Computed values

Crystal  Space group  Functional  Formation energy from the elements [eV/atom]
Bi2SiO5  Cmc21  HSE  -1.82